Relaxed structures from a DFT study of interstitial O at the coincidence interface of Al-terminated θ-CuAl2(001) with N-terminated WC-type TaN(0001)

They can include metastable forms and reference structures, such as a clean host or a free molecule. Learned potentials proposed many of the starting structures, and made any amorphous part.

A periodic cell (Al70Cu35N60OTa45), relaxed in r2SCAN with the first 48 atoms held:
211
Lattice="6.0007 6.0007 0 -12.0015 6.0007 0 1.5852 -1.3009 23.6396" pbc="T T T"
Al -7.888 7.92 0.048
Al -6.101 5.564 0.121
Cu -2.649 1.955 0.207
Cu -4.348 3.861 0.344
Cu -5.014 10.534 0.313
Cu 1.982 3.506 0.373
Ta 2.414 3.296 19.545
Ta -8.792 6.501 19.523
Ta 0.441 1.294 19.583
Ta -2.379 2.1 19.61
Ta -5.167 2.895 19.628
Ta -8.007 3.704 19.608
Ta -0.363 4.107 19.622
Ta 4.445 5.267 19.611
Ta -6.003 5.741 19.588
Ta 1.62 6.073 19.624
Ta -3.972 7.672 19.572
Ta -6.811 8.509 19.629
Ta -4.737 10.483 19.587
Ta -3.17 4.881 19.679
Ta -1.151 6.881 19.659
N 3.539 2.09 20.931
N -4.884 4.519 20.934
N -5.588 7.357 20.91
N 1.65 0.088 20.95
N -1.157 0.886 21.026
N -3.944 1.644 20.988
N 0.851 2.896 20.973
N -1.916 3.66 20.967
N 5.71 4.121 21.015
N 2.834 4.846 21.013
N -7.643 5.353 20.952
N 0.045 5.705 20.963
N -2.757 6.54 20.968
N -3.585 9.213 20.992
N -0.752 8.518 21.182
Al 0.135 -0.305 21.998
Al -0.708 2.571 22.012
Al -6.489 4.3 21.966
Al 3.184 6.413 22.008
Al -2.411 8.03 22.04
Al -5.239 8.851 21.987
Al 2.431 3.262 22.124
Cu -4.394 6.072 22.137
Al -8.789 6.513 22.086
Al 0.871 7.958 22.419
Cu -2.256 4.601 22.759
Al 0.235 5.35 22.809
Cu -0.268 2.599 0.228
Cu 0.579 7.703 0.591
Cu 4.332 4.406 0.692
Cu -1.972 4.696 0.651
Cu -8.518 5.172 0.701
Cu -5.392 7.997 0.731
Al -10.367 6.829 1.022
Al 2.291 5.928 1.403
Al -3.924 6.052 1.7
Al -3.278 8.949 1.663
Al -1.071 0.721 1.784
Al -1.297 6.965 2.02
Al 0.15 4.279 2.111
Al -6.004 3.807 2.189
Al -3.079 2.767 2.313
Al -7.171 6.756 2.292
Al -8.895 8.766 2.409
Al -5.983 9.908 2.418
Cu 0.813 1.944 3.032
Cu -8.124 4.655 3.116
Cu -2.124 4.886 3.097
Cu 0.845 7.633 3.112
Cu 3.913 4.879 3.206
Cu -5.094 7.73 3.173
Al -1.159 2.776 4.332
Al -9.241 6.755 4.262
Al -4.273 3.882 4.382
Al 5.915 5.824 4.413
Al 2.9 6.805 4.37
Al -3.099 6.859 4.361
Al -1.193 8.708 4.444
Al -4.157 9.831 4.388
Al -6.115 5.716 4.486
Al -0.101 5.745 4.502
Al 1.801 3.89 4.553
Al -7.28 8.698 4.553
Cu -8.202 4.829 5.52
Cu -2.169 4.826 5.482
Cu -5.15 7.826 5.549
Cu 0.839 1.806 5.599
Cu 0.831 7.762 5.614
Cu 3.882 4.823 5.699
Al -3.131 2.806 6.469
Al -4.212 5.766 6.641
Al -1.191 0.884 6.725
Al -6.2 3.841 6.725
Al -0.141 3.78 6.744
Al -10.204 5.841 6.713
Al -3.153 8.823 6.747
Al 1.872 5.675 6.811
Al -7.21 6.883 6.772
Al -1.229 6.858 6.778
Al -6.165 9.814 6.776
Al 2.821 2.791 6.902
Cu -2.081 4.826 7.925
Cu -8.237 4.812 7.953
Cu -5.09 7.834 7.978
Al 0.994 7.754 8.207
Cu -4.349 4.069 8.508
Al -2.051 2.511 8.693
Al 4.1 5.086 8.74
Al 0.57 1.518 8.828
Al -8.813 6.868 9.046
Al -4.966 10.616 8.963
Al -6.123 5.758 9.075
Al -3.37 6.494 9.101
Cu -6.716 3.231 9.18
Cu -6.999 8.719 9.169
Cu 2.403 3.239 9.307
Cu -0.14 4.006 9.271
Cu 1.714 5.752 9.293
Cu -0.91 6.624 9.316
Cu -3.214 8.964 9.286
O -2.307 1.982 10.303
Al 4 3.695 11.236
Al -9.172 4.875 11.175
Al 5.99 5.737 11.216
Al 3.139 6.579 11.247
Al -7.18 6.914 11.243
Al -2.227 7.97 11.211
Al -5.156 8.903 11.168
Al 2.002 1.714 11.285
Al -0.892 2.551 11.284
Al -6.305 4.093 11.341
Al 1.243 4.457 11.287
Al -1.509 5.212 11.262
Al 0.51 7.223 11.255
Al -4.379 6.018 11.373
N -1.168 0.875 12.339
N -7.594 5.28 12.301
N -10.375 6.083 12.307
N -5.561 7.317 12.288
N -8.366 8.081 12.338
N -0.745 8.464 12.348
N -3.568 9.287 12.335
N -6.37 10.096 12.293
N 0.827 2.87 12.365
N -1.908 3.725 12.429
N -4.823 4.532 12.416
N 2.848 4.872 12.357
N 0.048 5.667 12.395
N -2.745 6.474 12.359
N 1.993 7.615 12.426
Ta 0.419 1.284 13.806
Ta -2.391 2.102 13.777
Ta -5.153 2.883 13.786
Ta 2.436 3.28 13.817
Ta -0.362 4.085 13.84
Ta -3.167 4.87 13.79
Ta 4.429 5.292 13.801
Ta -5.983 5.698 13.81
Ta 1.633 6.075 13.837
Ta -8.777 6.482 13.79
Ta -1.164 6.881 13.831
Ta -3.965 7.697 13.796
Ta -6.766 8.496 13.789
Ta -1.976 9.683 13.795
Ta -4.773 10.49 13.782
N 1.623 0.085 15.226
N -1.18 0.892 15.241
N -3.977 1.692 15.25
N 3.633 2.088 15.228
N 5.63 4.091 15.229
N -4.776 4.493 15.24
N -7.581 5.285 15.233
N -5.571 7.3 15.235
N -0.77 8.493 15.249
N -3.573 9.291 15.23
N 0.828 2.882 15.251
N -1.979 3.693 15.252
N 2.837 4.888 15.251
N 0.022 5.696 15.276
N -2.774 6.487 15.251
Ta 0.423 1.286 16.69
Ta -2.374 2.091 16.705
Ta -5.173 2.891 16.712
Ta 2.43 3.29 16.689
Ta -7.967 3.683 16.698
Ta -0.375 4.09 16.718
Ta -3.173 4.888 16.72
Ta 4.433 5.29 16.7
Ta -5.971 5.69 16.696
Ta 1.63 6.093 16.718
Ta -8.773 6.486 16.673
Ta -1.17 6.89 16.725
Ta -3.968 7.683 16.695
Ta -6.769 8.492 16.692
Ta -4.771 10.486 16.686
N 1.616 0.092 18.102
N -1.176 0.89 18.125
N -3.978 1.699 18.148
N 3.625 2.098 18.099
N 0.821 2.888 18.114
N 5.629 4.093 18.128
N 2.836 4.897 18.127
N -7.579 5.292 18.112
N -5.589 7.307 18.113
N -3.571 9.289 18.116
N -1.983 3.696 18.154
N -4.778 4.496 18.152
N 0.024 5.7 18.153
N -2.766 6.477 18.154
N -0.772 8.498 18.15

A periodic cell (Al70Cu35N60OTa45), relaxed in r2SCAN with the first 48 atoms held:
211
Lattice="6.0007 6.0007 0 -12.0015 6.0007 0 1.5852 -1.3009 23.6396" pbc="T T T"
Al -7.888 7.92 0.048
Al -6.101 5.564 0.121
Cu -2.649 1.955 0.207
Cu -4.348 3.861 0.344
Cu -5.014 10.534 0.313
Cu 1.982 3.506 0.373
Ta 2.414 3.296 19.545
Ta -8.792 6.501 19.523
Ta 0.441 1.294 19.583
Ta -2.379 2.1 19.61
Ta -5.167 2.895 19.628
Ta -8.007 3.704 19.608
Ta -0.363 4.107 19.622
Ta 4.445 5.267 19.611
Ta -6.003 5.741 19.588
Ta 1.62 6.073 19.624
Ta -3.972 7.672 19.572
Ta -6.811 8.509 19.629
Ta -4.737 10.483 19.587
Ta -3.17 4.881 19.679
Ta -1.151 6.881 19.659
N 3.539 2.09 20.931
N -4.884 4.519 20.934
N -5.588 7.357 20.91
N 1.65 0.088 20.95
N -1.157 0.886 21.026
N -3.944 1.644 20.988
N 0.851 2.896 20.973
N -1.916 3.66 20.967
N 5.71 4.121 21.015
N 2.834 4.846 21.013
N -7.643 5.353 20.952
N 0.045 5.705 20.963
N -2.757 6.54 20.968
N -3.585 9.213 20.992
N -0.752 8.518 21.182
Al 0.135 -0.305 21.998
Al -0.708 2.571 22.012
Al -6.489 4.3 21.966
Al 3.184 6.413 22.008
Al -2.411 8.03 22.04
Al -5.239 8.851 21.987
Al 2.431 3.262 22.124
Cu -4.394 6.072 22.137
Al -8.789 6.513 22.086
Al 0.871 7.958 22.419
Cu -2.256 4.601 22.759
Al 0.235 5.35 22.809
Cu -0.269 2.6 0.23
Cu 0.585 7.693 0.6
Cu 4.338 4.396 0.691
Cu -1.965 4.686 0.661
Cu -8.518 5.16 0.693
Cu -5.385 7.984 0.727
Al -10.361 6.823 1.014
Al 2.298 5.917 1.378
Al -3.263 8.927 1.639
Al -3.913 6.035 1.7
Al -1.066 0.706 1.768
Al -1.292 6.933 2.03
Al 0.158 4.267 2.125
Al -5.964 3.78 2.211
Al -3.093 2.733 2.321
Al -7.173 6.739 2.294
Al -8.897 8.743 2.405
Al -5.971 9.883 2.412
Cu 0.812 1.921 3.026
Cu -8.108 4.617 3.1
Cu -2.126 4.846 3.115
Cu 0.847 7.579 3.134
Cu 3.915 4.861 3.188
Cu -5.084 7.698 3.162
Al -9.235 6.718 4.249
Al -1.161 2.736 4.344
Al -4.257 3.812 4.425
Al 5.921 5.78 4.409
Al -3.101 6.809 4.378
Al 2.903 6.768 4.396
Al -1.192 8.662 4.436
Al -4.147 9.787 4.376
Al -6.098 5.663 4.473
Al -0.1 5.7 4.539
Al -7.267 8.679 4.532
Al 1.795 3.852 4.554
Cu -8.2 4.78 5.506
Cu -2.164 4.765 5.503
Cu -5.144 7.783 5.536
Cu 0.834 1.76 5.578
Cu 0.849 7.716 5.637
Cu 3.889 4.786 5.666
Al -3.072 2.748 6.552
Al -1.181 0.836 6.75
Al -6.217 3.753 6.718
Al -4.188 5.693 6.662
Al -10.206 5.818 6.692
Al -7.275 6.889 6.688
Al -0.12 3.683 6.796
Al 1.911 5.596 6.845
Al -1.245 6.769 6.812
Al -3.131 8.759 6.752
Al -6.182 9.785 6.78
Al 2.801 2.774 6.885
Cu -2.079 4.666 7.952
Cu -8.283 4.78 7.952
Cu -5.088 7.801 7.951
Al 0.968 7.701 8.175
Cu -4.311 3.945 8.598
Al -6.088 5.638 8.664
Al 0.499 1.485 8.913
Al 4.184 5.159 8.872
Al -4.969 10.638 8.944
Al -2.3 2.179 8.988
Al -8.829 6.913 9.009
Al -3.231 6.498 9.071
Cu -6.997 8.729 9.167
Cu -0.814 9.043 9.174
Cu 2.351 3.304 9.284
Cu -0.221 3.907 9.312
Cu 1.803 5.828 9.327
Cu -0.806 6.452 9.31
Cu -3.293 8.965 9.316
O -6.004 5.736 10.419
Al 4.002 3.684 11.234
Al -9.181 4.883 11.188
Al 5.978 5.747 11.201
Al -7.175 6.923 11.235
Al -2.245 7.992 11.229
Al -5.172 8.913 11.187
Al 2.013 1.718 11.276
Al -0.831 2.552 11.294
Al -6.303 4.103 11.316
Al 1.234 4.474 11.274
Al -1.546 5.212 11.275
Al 3.166 6.548 11.269
Al 0.509 7.254 11.251
Al -4.386 6.024 11.351
N -1.184 0.901 12.309
N -7.612 5.281 12.322
N -10.382 6.09 12.304
N -5.556 7.339 12.324
N -8.369 8.088 12.343
N -3.57 9.293 12.344
N -6.372 10.107 12.296
N 0.835 2.878 12.366
N -1.914 3.71 12.405
N -4.816 4.53 12.423
N 2.848 4.875 12.355
N 0.046 5.675 12.389
N -2.746 6.481 12.364
N 2.01 7.629 12.393
N -0.745 8.467 12.352
Ta 0.419 1.292 13.803
Ta -2.393 2.109 13.775
Ta -5.152 2.891 13.783
Ta 2.435 3.287 13.816
Ta -0.363 4.089 13.834
Ta -3.172 4.873 13.789
Ta 4.428 5.298 13.799
Ta -5.984 5.703 13.806
Ta 1.633 6.082 13.828
Ta -8.779 6.486 13.79
Ta -1.162 6.885 13.831
Ta -3.966 7.702 13.802
Ta -6.766 8.502 13.793
Ta -1.977 9.689 13.799
Ta -4.776 10.498 13.786
N 1.621 0.091 15.227
N -1.182 0.898 15.238
N -3.976 1.696 15.245
N 3.63 2.094 15.229
N 0.826 2.887 15.248
N -1.979 3.695 15.248
N 5.628 4.098 15.231
N -4.776 4.496 15.24
N 2.835 4.894 15.248
N -7.583 5.289 15.234
N -5.572 7.305 15.236
N -0.769 8.495 15.249
N -3.574 9.296 15.234
N 0.024 5.699 15.271
N -2.773 6.49 15.252
Ta 0.422 1.29 16.689
Ta -2.375 2.093 16.704
Ta -5.173 2.894 16.711
Ta 2.429 3.293 16.688
Ta -7.967 3.686 16.698
Ta -0.376 4.093 16.716
Ta -3.173 4.891 16.719
Ta 4.432 5.294 16.699
Ta -5.971 5.692 16.696
Ta 1.629 6.096 16.715
Ta -8.774 6.489 16.673
Ta -1.17 6.892 16.725
Ta -3.968 7.686 16.696
Ta -6.77 8.495 16.693
Ta -4.772 10.489 16.688
N 1.615 0.094 18.102
N -1.177 0.891 18.125
N -3.978 1.7 18.146
N 3.624 2.101 18.099
N 0.82 2.89 18.113
N 5.628 4.095 18.128
N 2.836 4.899 18.126
N -7.58 5.294 18.112
N -5.59 7.308 18.113
N -0.772 8.5 18.15
N -3.571 9.291 18.117
N -1.983 3.697 18.153
N -4.778 4.498 18.152
N 0.025 5.701 18.151
N -2.765 6.478 18.154

A slab (Al70Cu35N60OTa45), relaxed in r2SCAN with the first 48 atoms held:
211
Lattice="6.0007 6.0007 0 -12.0015 6.0007 0 0 0 35.67" pbc="T T F"
Ta 0.441 1.294 13.439
Ta 2.414 3.296 13.401
Ta -6.003 5.741 13.444
Ta -8.792 6.501 13.379
Ta -3.972 7.672 13.428
Ta -4.737 10.483 13.443
Ta -2.379 2.1 13.466
Ta -5.167 2.895 13.484
Ta -0.363 4.107 13.478
Ta -3.17 4.881 13.535
Ta 4.445 5.267 13.467
Ta 1.62 6.073 13.479
Ta -1.151 6.881 13.515
Ta -6.811 8.509 13.485
Ta -2.006 9.705 13.464
N 0.851 2.896 14.829
N -1.916 3.66 14.823
N -4.884 4.519 14.79
N -7.643 5.353 14.808
N 0.045 5.705 14.819
N -10.351 6.089 14.806
N -2.757 6.54 14.824
N -5.588 7.357 14.766
N 2.057 7.645 14.844
N -8.462 8.091 14.787
N -3.585 9.213 14.848
N -1.157 0.886 14.882
N 2.834 4.846 14.869
N -6.291 10.122 14.871
N -0.752 8.518 15.038
Al -6.489 4.3 15.822
Al -5.239 8.851 15.843
Al -0.708 2.571 15.868
Al 3.184 6.413 15.864
Al -8.789 6.513 15.942
Al -2.411 8.03 15.896
Al -5.866 11.696 15.854
Al 2.431 3.262 15.98
Cu -4.394 6.072 15.993
Al 0.871 7.958 16.275
Cu -2.256 4.601 16.615
Al 0.235 5.35 16.665
Al -6.303 6.619 17.544
Al -4.516 4.263 17.617
Cu -1.063 0.654 17.703
Cu -2.762 2.56 17.84
Cu -3.429 9.233 17.809
Cu -8.434 8.206 17.868
N -1.25 0.968 6.515
N 0.751 2.969 6.51
N -2.046 3.766 6.535
N -4.841 4.563 6.535
N 2.753 4.971 6.513
N -7.643 5.363 6.508
N -0.045 5.766 6.534
N -10.449 6.167 6.499
N -2.842 6.563 6.536
N -5.645 7.365 6.512
N 1.955 7.767 6.533
N -8.447 8.169 6.498
N -0.841 8.562 6.533
N -3.644 9.365 6.512
N -6.45 10.17 6.506
Ta 0.403 1.316 7.565
Ta -2.394 2.114 7.592
Ta -5.192 2.912 7.6
Ta 2.404 3.318 7.561
Ta -0.394 4.114 7.589
Ta -3.191 4.912 7.605
Ta 4.405 5.317 7.573
Ta -5.994 5.714 7.578
Ta 1.607 6.115 7.591
Ta -8.796 6.516 7.553
Ta -1.191 6.912 7.602
Ta -3.994 7.715 7.578
Ta -6.795 8.516 7.566
Ta -1.993 9.714 7.578
Ta -4.796 10.516 7.564
N -1.177 0.893 9.141
N 0.822 2.896 9.135
N 2.827 4.899 9.139
N -7.568 5.285 9.136
N -10.377 6.09 9.124
N -5.571 7.291 9.14
N -8.372 8.095 9.125
N -3.567 9.287 9.14
N -6.373 10.092 9.134
N -1.975 3.694 9.162
N -4.768 4.488 9.163
N 0.027 5.695 9.161
N -2.766 6.486 9.165
N 2.027 7.694 9.161
N -0.768 8.487 9.162
Ta 0.423 1.292 10.542
Ta 2.426 3.295 10.535
Ta -8.775 6.49 10.525
Ta -6.774 8.494 10.546
Ta -4.773 10.489 10.542
Ta -2.374 2.093 10.571
Ta -5.172 2.892 10.581
Ta -0.375 4.094 10.568
Ta -3.172 4.889 10.588
Ta 4.429 5.293 10.554
Ta -5.972 5.692 10.555
Ta 1.628 6.094 10.569
Ta -1.17 6.891 10.585
Ta -3.97 7.686 10.554
Ta -1.968 9.687 10.557
N -1.175 0.89 11.993
N 0.82 2.891 11.978
N -1.98 3.698 12.025
N -4.779 4.498 12.026
N 2.834 4.899 11.992
N -7.58 5.293 11.98
N 0.025 5.701 12.019
N -10.387 6.095 11.968
N -2.764 6.479 12.026
N -5.59 7.309 11.982
N 2.022 7.7 12.018
N -8.379 8.103 11.964
N -0.774 8.499 12.023
N -3.571 9.29 11.986
N -6.374 10.095 11.997
Cu -10.679 7.283 17.725
Cu 2.167 6.399 18.101
Cu -0.395 3.392 18.155
Cu -6.927 3.859 18.218
Cu -3.799 6.695 18.245
Cu -6.057 9.093 18.198
Al -8.767 5.523 18.492
Al 3.891 4.625 18.903
Al -2.333 4.752 19.208
Al -1.681 7.649 19.201
Al -5.476 11.413 19.281
Al 0.294 5.643 19.54
Al 1.723 2.998 19.568
Al -1.524 1.455 19.822
Al -4.354 2.526 19.756
Al -5.558 5.421 19.809
Al -7.275 7.457 19.891
Al -4.357 8.609 19.937
Cu -9.581 6.666 20.476
Cu -0.558 3.553 20.617
Cu 2.439 6.31 20.631
Cu -6.506 3.323 20.676
Cu -3.489 6.41 20.714
Cu -6.489 9.577 20.723
Al -7.606 5.402 21.718
Al 0.428 1.45 21.804
Al -1.491 5.503 21.897
Al 4.509 5.52 21.931
Al -2.55 8.504 21.935
Al -4.473 10.525 21.903
Al -2.65 2.48 22.009
Al -4.501 4.358 22.022
Al 1.458 4.436 21.95
Al -5.656 7.347 22.021
Al 0.4 7.373 21.975
Al -8.585 8.638 21.98
Cu -0.587 3.437 23.049
Cu -9.507 6.533 22.993
Cu -6.611 3.477 23.149
Cu -3.513 6.445 23.104
Cu 2.435 6.431 23.156
Cu -6.497 9.524 23.213
Al 1.446 2.502 24.126
Al -4.448 8.493 24.128
Al -4.615 2.547 24.236
Al -2.564 4.437 24.233
Al -8.634 4.562 24.155
Al 0.375 5.37 24.189
Al -11.48 5.739 24.236
Al -1.516 1.459 24.267
Al 3.453 4.385 24.303
Al -5.671 5.532 24.271
Al -7.601 7.476 24.304
Al -1.494 7.406 24.354
Cu -3.595 6.478 25.517
Cu -6.855 3.568 25.648
Cu -0.526 3.365 25.67
Al 2.365 6.42 25.72
Al -6.227 9.697 25.775
Cu -2.949 2.82 26.023
Cu 1.851 3.848 26.235
Cu -5.844 7.246 26.223
Al -3.357 9.2 26.433
Cu 0.084 5.694 26.593
Al -10.553 7.319 26.572
Al -7.84 5.682 26.651
Cu -8.148 8.27 26.715
Al -4.857 4.609 26.797
Cu 0.799 8.052 26.773
Cu 3.946 4.933 26.868
Cu -1.679 7.465 26.878
Al -2.197 4.926 27.059
Al -1.395 1.331 27.264
Al -3.88 6.975 27.978
Al -4.333 10.972 28.112
Al 0.112 3.777 28.23
Al 1.928 6.007 28.406
Al -6.249 8.438 28.422
Al -0.675 9.207 28.384
Al -3.515 2.643 28.541
Al 2.815 3.432 28.702
Al -0.926 6.354 29.021
Al -8.562 6.863 28.975
O -5.647 10.049 29.027
Al 4.971 5.268 29.087
Al -6.034 5.745 29.101
Al 0.632 1.377 29.208
Al -3.329 4.984 29.622

A slab (Al70Cu35N60OTa45), relaxed in r2SCAN with the first 48 atoms held:
211
Lattice="6.0007 6.0007 0 -12.0015 6.0007 0 0 0 35.67" pbc="T T F"
Ta 0.441 1.294 13.439
Ta 2.414 3.296 13.401
Ta -6.003 5.741 13.444
Ta -8.792 6.501 13.379
Ta -3.972 7.672 13.428
Ta -4.737 10.483 13.443
Ta -2.379 2.1 13.466
Ta -5.167 2.895 13.484
Ta -0.363 4.107 13.478
Ta -3.17 4.881 13.535
Ta 4.445 5.267 13.467
Ta 1.62 6.073 13.479
Ta -1.151 6.881 13.515
Ta -6.811 8.509 13.485
Ta -2.006 9.705 13.464
N 0.851 2.896 14.829
N -1.916 3.66 14.823
N -4.884 4.519 14.79
N -7.643 5.353 14.808
N 0.045 5.705 14.819
N -10.351 6.089 14.806
N -2.757 6.54 14.824
N -5.588 7.357 14.766
N 2.057 7.645 14.844
N -8.462 8.091 14.787
N -3.585 9.213 14.848
N -1.157 0.886 14.882
N 2.834 4.846 14.869
N -6.291 10.122 14.871
N -0.752 8.518 15.038
Al -6.489 4.3 15.822
Al -5.239 8.851 15.843
Al -0.708 2.571 15.868
Al 3.184 6.413 15.864
Al -8.789 6.513 15.942
Al -2.411 8.03 15.896
Al -5.866 11.696 15.854
Al 2.431 3.262 15.98
Cu -4.394 6.072 15.993
Al 0.871 7.958 16.275
Cu -2.256 4.601 16.615
Al 0.235 5.35 16.665
Al -6.303 6.619 17.544
Al -4.516 4.263 17.617
Cu -1.063 0.654 17.703
Cu -2.762 2.56 17.84
Cu -3.429 9.233 17.809
Cu -8.434 8.206 17.868
N -1.25 0.968 6.515
N 0.751 2.969 6.51
N -2.046 3.766 6.535
N -4.841 4.563 6.535
N 2.753 4.971 6.513
N -7.643 5.363 6.508
N -0.045 5.766 6.534
N -10.449 6.167 6.499
N -2.842 6.563 6.536
N -5.645 7.365 6.512
N 1.955 7.767 6.533
N -8.447 8.169 6.498
N -0.841 8.562 6.533
N -3.644 9.365 6.512
N -6.45 10.17 6.506
Ta 0.403 1.316 7.564
Ta -2.394 2.114 7.592
Ta -5.192 2.912 7.6
Ta 2.405 3.318 7.561
Ta -0.393 4.114 7.589
Ta -3.191 4.912 7.605
Ta 4.405 5.317 7.573
Ta -5.994 5.714 7.578
Ta 1.607 6.115 7.591
Ta -8.796 6.516 7.553
Ta -1.191 6.912 7.602
Ta -3.994 7.715 7.578
Ta -6.795 8.516 7.566
Ta -1.993 9.714 7.578
Ta -4.796 10.516 7.564
N -1.177 0.893 9.141
N 0.822 2.896 9.135
N 2.827 4.899 9.139
N -7.568 5.285 9.136
N -10.377 6.09 9.124
N -5.571 7.291 9.14
N -8.372 8.095 9.124
N -3.567 9.287 9.14
N -6.373 10.092 9.134
N -1.975 3.694 9.162
N -4.768 4.488 9.163
N 0.028 5.695 9.161
N -2.766 6.486 9.165
N 2.027 7.694 9.161
N -0.768 8.487 9.162
Ta 0.423 1.292 10.541
Ta 2.426 3.294 10.535
Ta -8.775 6.49 10.525
Ta -6.774 8.494 10.546
Ta -4.773 10.489 10.542
Ta -2.374 2.093 10.57
Ta -5.172 2.892 10.581
Ta -0.375 4.094 10.568
Ta -3.172 4.889 10.588
Ta 4.429 5.293 10.554
Ta -5.972 5.692 10.555
Ta 1.628 6.094 10.569
Ta -1.17 6.891 10.585
Ta -3.97 7.686 10.554
Ta -1.968 9.687 10.557
N -1.175 0.89 11.993
N 0.82 2.891 11.978
N -1.981 3.698 12.025
N -4.779 4.498 12.026
N 2.835 4.899 11.992
N -7.58 5.293 11.98
N 0.025 5.701 12.018
N -10.387 6.095 11.968
N -2.764 6.479 12.026
N -5.591 7.309 11.982
N 2.022 7.7 12.018
N -8.379 8.103 11.964
N -0.774 8.499 12.023
N -3.571 9.291 11.986
N -6.373 10.095 11.997
Cu -10.679 7.268 17.73
Cu 2.154 6.407 18.08
Cu -0.404 3.397 18.167
Cu -6.936 3.849 18.219
Cu -6.056 9.082 18.199
Cu -3.784 6.681 18.253
Al -8.783 5.522 18.493
Al 3.873 4.614 18.88
Al -2.347 4.746 19.242
Al -1.681 7.637 19.238
Al -5.496 11.412 19.305
Al 0.293 5.651 19.525
Al 1.716 2.976 19.568
Al -4.403 2.544 19.728
Al -1.494 1.485 19.809
Al -5.542 5.423 19.812
Al -7.291 7.432 19.894
Al -4.343 8.579 19.925
Cu -9.597 6.644 20.508
Cu -0.55 3.582 20.635
Cu 2.426 6.374 20.581
Cu -6.527 3.339 20.699
Cu -6.485 9.541 20.7
Cu -3.485 6.411 20.762
Al -7.602 5.417 21.726
Al 0.399 1.47 21.824
Al 4.448 5.481 21.797
Al 1.473 4.483 21.923
Al -4.443 10.456 21.852
Al -2.653 2.535 21.958
Al -4.499 4.378 22.027
Al -1.474 5.567 21.951
Al -5.606 7.348 22.018
Al 0.44 7.418 22.008
Al -2.522 8.468 21.97
Al -8.677 8.603 21.95
Cu -0.578 3.484 23.03
Cu -9.629 6.471 23.069
Cu 2.474 6.492 23.086
Cu -6.528 3.438 23.177
Cu -3.511 6.496 23.219
Cu -6.577 9.435 23.177
Al -5.804 11.619 23.914
Al -8.574 4.448 24.061
Al -7.661 7.398 24.148
Al -2.689 4.353 24.188
Al 0.492 5.482 24.165
Al -5.625 5.55 24.216
Al -4.5 8.576 24.219
Al -1.638 1.587 24.286
Al 1.429 2.538 24.266
Al 3.347 4.494 24.254
Al -4.642 2.346 24.549
Al -1.475 7.451 24.508
Cu -0.587 3.644 25.457
Cu -6.693 3.685 25.638
Al -9.854 6.116 25.72
Cu -3.687 6.764 25.685
Al -6.63 9.457 25.74
Al 2.723 6.473 26.241
Cu -2.776 2.897 26.307
Cu 1.716 4.237 26.288
Al 5.359 6.102 26.327
Al -6.946 6.315 26.426
Cu 0.266 6.26 26.424
Cu -8.736 8.246 26.378
Al -3.154 9.475 26.492
Al -1.973 5.343 26.597
Cu 0.819 1.994 26.678
Al -4.619 4.663 26.671
Cu -1.477 7.823 27.152
Cu -5.143 8.086 27.19
Cu 1.108 8.317 27.565
Al -5.19 10.426 27.935
Al -0.463 3.662 27.974
Al -6.901 4.025 28.145
Al -8.926 6.3 28.378
Al -3.434 6.806 28.388
Al -7.211 8.54 28.456
Al 2.19 3.033 28.598
Al 4.178 5.114 28.644
Al 1.544 5.678 28.592
Al 0.413 0.942 28.814
Al -2.59 1.692 28.781
Al -3.092 4.156 28.873
Al -0.932 6.239 28.974
Al -5.956 6.307 28.993
O -1.246 0.666 29.509
